Computed values

Pt4Co2Ge3 (Amm2) (+1% biaxial strain in the (001) plane, other dimensions held) was studied in PBE, where its mean distance to the nearest neighbour equals 2.453 Å, its shortest distance from Ge to its first shell of neighbours equals 2.394 Å and its longest distance from Ge to its first shell of neighbours equals 2.868 Å. rhombohedral ordered Sn0.5Ge0.1Si0.4 (R3m) (+2% biaxial strain in (11-20), no Poisson relaxation) was studied in PBEsol, where its mean distance to the nearest neighbour equals 2.584 Å, its shortest distance from Ge to its first shell of neighbours equals 2.448 Å and its longest distance from Ge to its first shell of neighbours equals 2.568 Å. A sheet of Mn2Cl3Br3 was studied in PBE, where its mean distance to the nearest neighbour equals 2.450 Å, its height between the outermost atoms equals 2.828 Å, its lattice constant a equals 6.404 Å and its mean distance from the Mn site to its 6 nearest neighbours equals 2.471 Å. A nanosheet of TiSSe was studied in LDA, where its mean distance to the nearest neighbour equals 2.422 Å, its height between the outermost atoms equals 2.967 Å, its lattice constant a equals 3.372 Å and its mean distance from the Ti site to its 6 nearest neighbours equals 2.450 Å. monoclinic TaZrW2 (P2/m) (constrained to the TaNbW2 lattice) was studied in PBEsol, where its mean distance to the nearest neighbour equals 2.756 Å and its mean distance from the Zr site to its 8 nearest neighbours equals 2.781 Å. orthorhombic MnCoSi (Pnma) (+3% shear deformation between [010] and [100]) was studied in PBE, where its mean distance to the nearest neighbour equals 2.329 Å, its shortest distance from Mn to its first shell of neighbours equals 2.480 Å and its longest distance from Mn to its first shell of neighbours equals 2.769 Å. Within PBE, InGa6AlN8 (P-42m) (+2.4% biaxial strain in the (001) plane, other dimensions held) is found to have a mean distance to the nearest neighbour of 1.994 Å, a shortest distance from N to its first shell of neighbours of 1.939 Å and a longest distance from N to its first shell of neighbours of 2.166 Å. Within PBE, monoclinic Mo5Ag (P2/m) (+2% strain along the [001] axis, no transverse cell relaxation) is found to have a mean distance to the nearest neighbour of 2.702 Å, a shortest distance from Ag to its first shell of neighbours of 2.702 Å and a longest distance from Ag to its first shell of neighbours of 3.371 Å. NiPb3P4 (I-42m) (+2% biaxial strain in the (100) plane, other dimensions held) was studied in PBE, where its mean distance to the nearest neighbour equals 2.415 Å, its shortest distance from Pb to its first shell of neighbours equals 2.750 Å and its longest distance from Pb to its first shell of neighbours equals 2.782 Å. Within PBEsol, hexagonal WN (P-6m2) (+1% strain along the [1-100] axis, no transverse cell relaxation) is found to have a mean distance to the nearest neighbour of 2.189 Å, a shortest distance from W to its first shell of neighbours of 2.189 Å and a longest distance from W to its first shell of neighbours of 2.195 Å. Within PBEsol, a nanosheet of WCrO6 is found to have a mean distance to the nearest neighbour of 1.749 Å, a height between the outermost atoms of 6.258 Å, a lattice constant a of 3.621 Å, a lattice constant b of 3.649 Å and a mean distance from the Cr site to its first shell of neighbours of 1.557 Å. Within PBEsol, tetragonal ordered Sn0.5Ge0.25Si0.25 (P-4m2) (-1.5% biaxial strain in (001), no Poisson relaxation) is found to have a mean distance to the nearest neighbour of 2.587 Å, a shortest distance from Si to its first shell of neighbours of 2.580 Å and a longest distance from Si to its first shell of neighbours of 2.580 Å. monoclinic Li2Ag3F6 (C2/m) (constrained to the Li2Cu3F6 lattice) was studied in PBE, where its mean distance to the nearest neighbour equals 1.958 Å and its mean distance from the Ag site to its first shell of neighbours equals 2.216 Å. Within PBEsol, a nanosheet of CoO2 (in-plane uniaxial ε = +1.6%, ⊥ shortest lattice translation) is found to have a mean distance to the nearest neighbour of 1.861 Å, a height between the outermost atoms of 1.853 Å, a shortest distance from O to its first shell of neighbours of 1.861 Å, a longest distance from O to its first shell of neighbours of 1.873 Å and a transverse strain in the plane of -0.536 %. BiSb3Te6 (Cm) (+2% biaxial strain in the (001) plane, other dimensions held) was studied in PBE+D3(BJ), where its mean distance to the nearest neighbour equals 2.918 Å, its shortest distance from Sb to its first shell of neighbours equals 2.878 Å and its longest distance from Sb to its first shell of neighbours equals 3.350 Å. rutile MgF2 (P42/mnm) (+1.6% strain along the [110] axis, no transverse cell relaxation) was studied in PBE, where its mean distance to the nearest neighbour equals 2.019 Å, its shortest distance from Mg to its first shell of neighbours equals 2.012 Å and its longest distance from Mg to its first shell of neighbours equals 2.044 Å.